Relaxed structures from a DFT study of Ta on Hf's site near the interface of amorphous HfO2 on amorphous SiO2

They can include metastable forms and reference structures, such as a clean host or a free molecule. Learned potentials proposed many of the starting structures, and made any amorphous part.

A periodic cell (Hf40O150Si35), relaxed in r2SCAN:
225
Lattice="11 0 0 0 11 0 0 0 24.3671" pbc="T T T"
O 7.08 3.425 0.035
O 5.026 1.266 0.146
Si 8.407 2.354 0.069
Hf 7.82 7.209 0.367
O 0.837 9.055 0.514
O 7.584 1.081 0.627
O 1.117 3.609 0.59
O 9.543 2.901 1.048
O 4.663 9.884 1.048
Hf 4.119 7.754 1.078
Hf 10.571 4.881 1.25
O 6.061 7.677 1.32
O 2.369 0.233 1.444
O 8.605 5.694 1.46
Hf 5.875 2.17 1.642
O 8.782 8.603 1.554
Hf 7.483 10.213 1.607
Hf 0.198 10.589 1.647
Hf 2.273 2.35 1.949
O 9.292 0.082 2.157
O 4.204 3.255 2.215
O 0.572 6.038 2.486
O 3.366 6.498 2.532
O 2.961 8.874 2.557
O 5.883 0.404 2.651
O 0.428 1.452 2.731
O 7.503 2.869 2.749
Hf 3.896 10.585 2.968
O 0.155 9.077 3.054
Hf 9.399 1.959 3.164
O 9.858 4.184 3.211
Hf 7.841 4.82 3.256
O 1.75 3.642 3.389
O 5.909 5.294 3.529
Hf 1.673 7.637 3.545
O 7.495 9.485 3.471
Hf 3.929 4.921 3.638
Hf 9.278 8.337 3.572
O 2.905 1.228 3.696
O 8.115 6.737 4.074
O 8.397 0.737 4.446
Hf 0.366 4.952 4.497
O 10.757 7.035 4.639
O 2.185 5.923 4.743
O 4.527 9.975 4.714
Hf 6.529 10.546 4.935
Hf 1.42 1.996 4.962
O 10.31 2.567 5.024
O 5.771 1.399 5.084
O 2.188 8.659 5.224
O 4.022 3.819 5.336
O 7.777 4.377 5.299
O 0.414 0.22 5.508
O 4.538 6.326 5.528
Hf 6.585 6.446 5.466
O 6.167 8.337 5.494
O 9.386 9.013 5.469
O 1.436 3.824 5.875
Hf 9.377 0.116 6.106
Hf 4.153 8.403 6.175
O 10.251 5.24 6.261
Hf 4.651 2.181 6.412
Hf 9.12 3.516 6.537
Hf 9.933 7.256 6.539
O 2.611 1.573 6.555
Hf 2.903 5.132 6.654
O 7.438 10.54 6.724
Hf 1.189 9.842 6.785
O 7.967 6.681 6.996
O 8.625 1.676 7.119
O 0.635 7.931 7.331
O 3.064 9.826 7.312
O 3.284 6.998 7.545
O 5.053 0.508 7.566
O 6.166 2.826 7.675
O 10.112 10.068 7.672
O 5.188 8.687 7.932
O 0.091 2.917 7.987
O 3.563 3.621 7.973
O 1.392 5.42 8.061
Hf 6.964 0.878 8.24
O 5.729 5.663 8.309
O 1.148 0.222 8.436
O 8.837 4.15 8.433
Hf 1.89 2.081 8.464
Hf 7.756 5.916 8.916
O 9.776 6.486 9.049
Hf 1.827 7.281 8.995
Hf 4.148 10.358 9.002
Hf 10.875 4.544 9.131
Hf 5.241 3.846 9.248
Hf 4.914 7.346 9.357
O 3.447 1.284 9.537
O 8.565 1 9.628
O 6.226 10.38 9.584
Hf 10.43 10.542 9.605
O 3.241 8.604 9.659
O 6.979 7.489 9.839
O 0.544 8.784 9.812
O 3.452 6.043 10.018
O 6.059 2.082 10.122
O 1.466 3.446 10.226
O 6.999 4.489 10.216
O 0.888 6.066 10.518
Hf 8.088 2.764 10.565
O 9.13 9.187 10.579
O 9.917 3.62 10.824
O 0.145 0.852 10.862
Hf 10.357 7.505 10.88
O 4.089 3.683 10.98
Hf 7.154 9.282 10.961
O 5.175 8.326 11.309
O 4.002 10.616 11.318
Hf 4.291 1.686 11.431
Hf 2.543 4.974 11.431
Hf 0.336 2.521 11.79
O 8.924 6.53 11.939
Si 4.236 9.3 12.221
O 7.343 10.777 12.202
O 2.461 1.919 12.358
O 8.018 2.284 12.441
O 0.35 7.802 12.538
O 0.977 4.277 12.927
O 5.532 1.58 12.952
O 3.441 5.832 12.98
O 7.261 8.16 13.015
O 2.958 8.67 12.999
Si 7.075 1.108 13.056
Si 8.382 7.004 13.36
O 5.206 9.709 13.491
O 0.326 1.784 13.672
Si 1.877 1.411 13.814
O 2.082 10.849 14.01
Si 0.071 7.562 14.09
O 9.592 4.127 14.227
O 7.677 5.855 14.249
Si 6.148 8.599 14.168
Si 4.279 5.98 14.325
O 9.469 7.757 14.308
Si 0.194 4.526 14.354
O 5.319 7.242 14.397
Si 2.336 9.319 14.36
O 7.497 0.823 14.599
O 5.039 4.561 14.598
O 0.427 6.095 14.634
O 2.745 2.198 14.913
O 0.98 8.629 14.888
Si 8.393 4.721 15.16
O 7.013 9.278 15.367
O 3.364 9.259 15.62
O 0.655 3.796 15.72
O 3.375 6.231 15.671
O 7.195 3.8 15.8
Si 7.585 10.766 15.784
Si 5.568 3.912 15.986
Si 3.303 2.024 16.41
O 4.857 2.491 16.366
O 9.225 5.372 16.397
O 9.086 10.805 16.427
O 2.981 0.519 16.891
O 0.163 1.432 16.929
O 6.635 0.255 17
Si 0.772 2.958 17.076
Si 4.111 6.228 17.11
Si 3.235 9.949 17.071
O 5.055 4.899 17.199
O 5.152 7.465 17.3
O 2.364 2.915 17.402
Si 9.815 0.747 17.525
O 7.572 6.76 17.765
Si 8.866 5.851 17.885
O 4.569 9.903 17.927
O 8.888 1.995 18.049
O 2.214 9.082 17.993
Si 6.02 10.429 18.213
O 10.955 3.608 18.33
O 2.999 6.472 18.265
Si 6.355 7.564 18.367
O 10.046 6.681 18.589
O 6.859 9.093 18.592
O 8.504 4.536 18.756
Si 9.47 3.26 18.89
O 10.099 10.888 18.877
Si 2.503 7.84 19.006
O 5.928 0.397 19.494
O 5.886 6.92 19.789
O 1.165 7.527 19.794
Si 10.594 7.306 19.968
O 3.64 8.258 20.121
O 9.886 8.729 20.3
Si 9.711 10.316 20.331
O 9.494 2.919 20.477
Si 6.812 0.493 20.802
Si 4.743 7.331 20.849
O 8.14 10.576 20.76
O 7.076 2.021 21.089
O 10.309 6.336 21.23
O 10.568 0.066 21.474
O 4.034 6.09 21.545
Si 8.334 2.912 21.578
O 7.636 4.3 21.979
O 5.579 8.215 21.989
O 5.928 10.829 22.049
O 0.811 2.185 22.523
O 0.773 7.916 22.589
Si 6.316 9.415 22.649
O 2.452 4.324 22.739
Si 0.348 0.631 22.767
Si 10.457 6.902 22.764
O 1.7 10.599 22.849
O 8.933 2.226 22.916
Si 3.805 5.231 22.915
O 5.035 4.141 22.951
Si 6.587 4.5 23.21
O 9.11 7.633 23.225
Si 1.737 3.103 23.505
Si 1.565 8.992 23.473
O 6.702 6.01 23.622
O 3.178 8.875 23.706
O 10.741 5.718 23.829
O 7.166 9.336 23.936
Hf 3.546 0.043 24.183
O 10.691 0.444 24.207
O 2.738 2.032 24.179
O 3.771 6.207 24.173

A periodic cell (Hf79O300Si70Ta, charge +1), relaxed in HSE06:
450
Lattice="11 11 0 -11 11 0 0 0 24.3671" pbc="T T T"
Ta 3.243 10.706 0.109
O 7.044 14.679 0.068
Hf -2.955 7.365 0.17
Hf -7.684 10.778 0.156
Si 7.974 13.347 0.174
Si -3.132 13.466 0.261
O -4.115 14.779 0.293
Hf -3.026 18.379 0.282
O 1.226 3.209 0.549
O 1.13 14.329 0.599
O 0.846 19.71 0.68
Hf -6.668 7.62 0.877
Hf 4.538 7.588 0.909
O 6.998 12.234 0.896
O -4.098 12.311 0.915
O 1.401 7.75 0.986
O -1.717 2.755 1.086
Hf -0.461 4.502 1.145
O -1.783 13.864 1.098
Hf -0.454 15.641 1.144
O -4.747 8.028 1.209
O -9.352 11.292 1.192
O 6.326 8.145 1.438
O -1.954 8.806 1.354
Hf -3.804 10.091 1.444
Hf -0.29 10.483 1.44
O 1.769 10.871 1.379
O -1.992 19.698 1.436
Hf -0.154 21.438 1.446
O -2.323 16.838 1.517
O -2.257 5.909 1.597
Hf 7.3 10.135 1.563
O 3.834 9.311 1.651
O -7.538 9.299 1.83
O -7.039 11.915 1.829
O 3.964 11.874 1.788
O -2.106 11.229 1.904
O 9.011 11.15 2.007
Hf 2.158 12.999 2.029
Hf -8.805 13.062 2.104
O 0.695 5.603 2.301
O 0.653 16.838 2.283
O 3.638 6.627 2.37
O 3.453 17.711 2.443
O -6.862 14.386 2.536
O 4.123 14.372 2.55
O 0.099 12.26 2.567
Hf -5.382 12.959 2.692
Hf 5.606 12.957 2.686
O 0.133 1.287 2.845
O 0.146 9.052 2.852
O -5.186 10.796 2.91
O 5.829 10.831 2.906
Hf 1.567 7.48 3.007
O -3.629 13.986 3.02
O 7.346 13.994 2.95
O 0.19 20.145 3.039
Hf -1.769 1.874 3.147
Hf -1.783 12.905 3.094
O -1.211 4.051 3.232
O -1.182 15.109 3.219
Hf 1.62 18.616 3.183
Hf -3.101 4.938 3.279
O -3.473 9.129 3.258
Hf -3.088 15.949 3.28
Hf -1.701 8.221 3.35
O 7.606 9.254 3.417
Hf 3.66 10.387 3.375
O 1.423 14.312 3.418
O 1.462 3.318 3.474
Hf -7.273 10.426 3.476
Hf -1.656 19.31 3.48
Hf 4.06 5.088 3.7
O -5.004 5.506 3.651
Hf 4.034 16.103 3.663
O -4.977 16.517 3.653
O -8.488 11.938 3.91
O 2.491 11.96 3.864
O 2.768 8.678 4.186
Hf 0.41 4.897 4.326
O -0.11 7.012 4.28
O -2.799 11.576 4.33
Hf 0.421 15.94 4.313
O -2.648 17.692 4.349
O -2.676 6.66 4.384
O -8.226 8.728 4.42
O 8.174 11.626 4.404
O -0.06 18.071 4.394
O 2.226 5.894 4.509
O 2.217 16.937 4.543
O -5.664 12.667 4.623
O 5.393 12.664 4.641
Hf -4.325 10.083 4.825
Hf 6.582 10.203 4.866
Hf 1.154 1.91 5.064
O 4.569 10.174 5.128
Hf 1.201 12.954 5.067
O -0.933 13.282 5.101
O -0.953 2.292 5.177
O -1.68 9.065 5.232
O -6.309 10.15 5.193
O -7.073 14.873 5.34
O 3.922 14.885 5.313
O -3.326 4.404 5.446
O 6.117 8.224 5.418
O -3.312 15.444 5.443
O -1.612 20.067 5.379
O -4.838 8.165 5.458
O 4.507 6.29 5.558
O 4.487 17.293 5.567
Hf -4.442 6.222 5.734
O 0.323 11.136 5.696
Hf -4.424 17.288 5.699
O -10.691 11.125 5.758
O 1.328 14.87 5.821
O 1.314 3.839 5.852
O -0.795 5.256 6.01
Hf -1.77 11.302 6.036
O -0.78 16.258 5.999
Hf -1.164 7.254 6.136
Hf -6.872 8.367 6.129
Hf 4.082 8.363 6.059
Hf 9.221 11.281 6.097
Hf -1.107 18.26 6.236
Hf 4.502 13.217 6.345
Hf -6.515 13.193 6.355
Hf -1.88 3.578 6.595
Hf 2.771 5.121 6.577
O -8.53 12.62 6.64
O 2.485 12.646 6.627
Hf -1.873 14.59 6.563
Hf 2.795 16.145 6.581
O -3.677 10.636 6.655
O 7.303 10.632 6.696
O -2.905 6.784 7.067
O 0.448 7.991 7.084
O -2.581 12.804 7.104
O -2.914 17.808 7.06
O 0.514 18.994 7.144
O 8.408 12.797 7.158
O 2.767 9.704 7.284
Hf 0.807 10.025 7.255
Hf 0.826 21.035 7.321
O 3.093 7.023 7.355
O -8.212 9.705 7.353
O -6.077 11.542 7.53
O 4.916 11.548 7.499
O 3.184 18.005 7.454
O -5.036 13.865 7.59
O 5.96 13.877 7.598
O -1.205 10.309 7.749
O 5.057 8.706 7.827
O 9.801 10.306 7.809
O 3.463 3.67 7.936
O -5.903 8.731 7.89
O 3.464 14.68 7.929
O 0.017 3.028 8.016
O 1.285 5.463 8.047
O -5.132 5.767 8.049
O 0.03 14.034 7.98
O 1.294 16.48 8.031
O -5.137 16.773 8.059
Hf -4.195 11.954 8.207
Hf 6.787 11.969 8.237
O -2.168 15.255 8.439
Hf 1.853 2.239 8.521
O -2.181 4.235 8.486
Hf 1.851 13.236 8.519
O -10.104 11.469 8.735
O 0.902 11.454 8.676
Hf 1.68 7.379 8.761
Hf 1.718 18.378 8.806
Hf -6.944 10.325 8.943
Hf 4.032 10.317 8.893
Hf -3.179 17.033 8.941
Hf -3.177 6.031 8.95
Hf -0.16 4.61 9.249
Hf -5.854 14.999 9.226
Hf 5.138 14.998 9.24
Hf -0.156 15.616 9.219
O -1.176 17.486 9.237
O -1.187 6.465 9.284
Hf -6.072 7.359 9.336
Hf 4.927 7.366 9.31
O 0.439 8.925 9.519
O 3.352 12.249 9.482
O -7.644 12.258 9.501
O 3.199 8.469 9.607
O -4.87 10.434 9.575
O 6.09 10.415 9.553
O -2.544 12.127 9.619
O 0.464 19.929 9.553
O -7.781 8.474 9.665
Hf -0.9 10.816 9.719
O 8.442 12.123 9.654
O -4.045 7.586 9.809
O 6.95 7.597 9.788
Hf 10.089 10.831 9.768
O 3.824 5.778 9.886
O 3.825 16.772 9.919
O -5.008 13.198 10.043
O 5.984 13.194 10.041
O -4.109 4.627 10.184
O -4.089 15.619 10.17
O 1.409 3.523 10.28
O 1.4 14.518 10.263
O 1.102 6.273 10.497
O 1.095 17.252 10.5
O -1.912 9.271 10.634
O 9.08 9.266 10.644
Hf -3.017 13.896 10.58
Hf 7.991 13.917 10.58
O -1.137 3.682 10.898
Hf -0.564 7.682 10.886
O -1.148 14.691 10.865
Hf -0.56 18.683 10.875
Hf -3.923 9.342 10.989
Hf 7.063 9.344 10.975
O -6.983 14.633 10.986
O 4.004 14.616 10.986
O -0.148 11.91 11.125
O -0.172 0.9 11.195
O 3.896 10.565 11.244
O -5.855 8.333 11.292
O 5.127 8.325 11.271
O -7.079 10.576 11.266
Hf 2.62 5.066 11.421
Hf 4.197 12.642 11.384
Hf -6.784 12.661 11.388
Hf 2.616 16.047 11.444
Hf 0.303 2.616 11.92
O -1.982 6.646 11.911
Hf 0.276 13.618 11.898
O -1.995 17.648 11.869
O -3.635 10.883 12.146
O 7.339 10.899 12.114
Si -6.791 9.304 12.217
Si 4.195 9.299 12.196
O 2.384 12.905 12.349
O -8.601 12.889 12.354
O -3.121 13.418 12.439
O 7.845 13.443 12.434
O 0.369 7.965 12.563
O 0.381 18.947 12.552
O 7.283 8.214 12.947
O 5.435 12.548 12.894
O -5.54 12.555 12.894
O 1.035 4.367 12.968
O 3.515 5.921 12.955
O -3.718 8.199 12.97
O 2.953 8.708 13.039
Si -3.98 12.171 13.041
Si 7.001 12.182 13.021
O 1.046 15.343 12.975
O 3.508 16.903 12.978
O -8.028 8.707 13.065
Si -2.574 7.061 13.329
Si -2.575 18.068 13.29
O -5.75 9.739 13.416
O 5.242 9.736 13.39
O 0.363 1.928 13.8
O 0.32 12.911 13.772
Si -9.114 12.443 13.864
Si 1.854 12.46 13.852
O -8.975 10.876 14.038
O 2.021 10.893 14.001
Si 0.072 7.664 14.109
Si -4.807 8.656 14.144
Si 6.194 8.667 14.125
O -3.28 16.874 14.105
Si 0.087 18.647 14.099
O -3.263 5.872 14.169
O -1.345 15.184 14.226
O -1.34 4.176 14.304
Si 4.331 6.061 14.331
O -1.53 7.835 14.3
O -1.521 18.815 14.271
Si 0.254 4.609 14.418
O -5.622 7.302 14.397
O 5.383 7.313 14.391
Si -8.65 9.37 14.424
Si 2.326 9.384 14.387
Si 0.246 15.595 14.417
Si 4.327 17.048 14.354
O 7.478 11.895 14.534
O 0.434 6.192 14.617
O -3.535 11.892 14.567
O -5.936 15.632 14.578
O 5.052 15.616 14.608
O 0.452 17.176 14.608
O 0.979 8.699 14.936
O -8.167 13.189 14.913
O 2.749 13.234 14.927
O 0.997 19.671 14.942
Si -2.592 15.786 15.094
Si -2.597 4.775 15.166
O -3.918 9.355 15.296
O 7.09 9.366 15.272
O -7.589 9.34 15.647
O 3.384 9.357 15.604
O 3.452 6.326 15.683
Si 7.666 10.849 15.723
O -3.777 14.856 15.721
O 3.458 17.325 15.711
O -3.802 3.84 15.766
O 0.753 3.961 15.808
Si -3.389 10.849 15.766
O 0.651 14.947 15.841
Si 5.576 14.941 15.99
Si -5.392 14.966 15.955
O 9.189 10.935 16.29
O -6.042 13.523 16.306
O 4.865 13.517 16.341
O -1.862 16.508 16.337
O -1.878 5.478 16.429
O -1.9 10.961 16.407
Si -7.583 13.045 16.408
Si 3.307 13.071 16.433
O 0.307 1.517 16.802
O -7.87 11.563 16.948
O 2.979 11.575 16.922
O 0.164 12.55 16.913
O -4.368 11.257 16.97
O 6.741 11.285 16.957
Si 0.911 3.015 17.1
Si 4.162 6.27 17.143
Si -7.666 9.986 17.129
Si 3.273 10.009 17.078
Si 0.787 14.043 17.171
O -5.923 15.918 17.177
O 5.055 15.895 17.212
Si 4.182 17.271 17.166
O 2.508 2.971 17.379
O -5.709 7.428 17.395
O 5.233 7.455 17.403
Si 10.038 11.721 17.435
O 2.392 13.979 17.422
Si -1.087 11.752 17.571
O 4.652 9.945 17.836
Si -2.121 16.809 17.888
Si -2.094 5.776 17.991
O -8.719 9.134 18.012
O 2.275 9.119 17.987
O -6.334 9.867 17.98
O -3.393 17.731 18.031
O -1.822 1.869 18.223
O -3.445 6.563 18.198
Si -4.87 10.408 18.226
Si 6.095 10.472 18.167
O 3.03 6.521 18.276
O 3.075 17.554 18.311
O -1.952 12.88 18.392
O 0.178 3.532 18.456
O -0.879 6.674 18.535
Si 6.393 7.609 18.515
O -3.993 9.08 18.538
O 0.023 14.582 18.513
O -0.841 17.561 18.492
Si -4.596 7.573 18.559
O 6.916 9.136 18.568
O 10.508 10.661 18.57
O -0.634 10.692 18.704
O -2.448 15.444 18.676
O -2.261 4.398 18.805
Si 2.535 7.893 19.022
Si -1.285 3.155 19.062
Si -1.465 14.255 19.116
Si 2.542 18.91 19.053
O 5.99 11.467 19.407
O -4.885 11.37 19.49
O 1.187 7.586 19.798
O 1.174 18.562 19.77
Si -0.378 7.302 19.926
Si -0.38 18.248 19.865
O 5.893 7.097 19.977
O -5.16 7.17 20.023
Si 9.927 10.24 20.024
O -1.169 19.636 20.134
O 3.62 8.345 20.154
O -7.438 8.383 20.233
Si -1.049 10.3 20.221
O 8.472 10.886 20.201
O -1.125 8.688 20.308
O -2.484 10.945 20.61
Si 7.081 11.589 20.562
O -1.289 2.897 20.677
Si -3.945 11.61 20.751
O 7.235 13.156 20.82
O -1.581 14.208 20.753
O -3.944 13.212 20.919
Si 4.72 7.528 21.001
O -0.619 6.203 21.101
Si -6.325 7.563 21.071
O -0.638 17.22 21.096
O 0.062 10.901 21.233
O -0.138 21.834 21.201
Si -2.594 2.884 21.643
O 3.966 6.198 21.593
Si -2.877 14.098 21.73
O 3.931 17.266 21.686
O 6.506 10.859 21.852
O -3.137 4.351 22.027
O -4.691 10.965 22.019
O 5.418 8.435 22.173
O -5.617 8.484 22.226
O -3.579 15.502 22.213
O 0.848 1.808 22.626
O 2.377 4.056 22.622
O 0.9 13.021 22.605
O 5.237 15.237 22.646
Si -0.409 6.459 22.682
Si -10.656 11.258 22.669
Si 0.639 11.392 22.651
Si -0.497 17.61 22.66
O 0.821 18.596 22.679
Si 3.563 5.156 22.766
O 1.07 7.178 22.756
O 2.629 15.121 22.832
Si 6.09 9.745 22.879
Si 3.912 16.147 22.869
Si -4.87 9.708 22.977
O -9.326 10.256 22.988
O 2.105 10.719 22.958
O 8.567 13.054 23.046
Si -4.281 4.631 23.146
O -2.597 13.265 23.106
O -6.125 15.294 23.102
O -1.838 18.357 23.12
O -1.518 7.449 23.231
Si 1.899 2.72 23.455
Si -4.617 15.736 23.455
O -4.183 6.155 23.58
Si 1.896 13.875 23.554
Si 1.535 19.674 23.609
O -0.412 5.167 23.67
O -3.502 9.323 23.749
O -0.323 16.373 23.695
O -7.857 8.582 23.82
O 3.236 8.598 23.813
Si 2.071 7.47 23.947
O 7.307 9.348 23.872
O 5.034 10.493 23.869
O -0.299 10.943 23.879
O 10.381 10.916 23.889
O -7.892 12.741 23.892
O 3.163 6.159 24.038
O -4.709 17.255 24.025
O -5.732 10.223 24.274
O 2.915 12.807 24.271
O 3.986 16.928 24.267
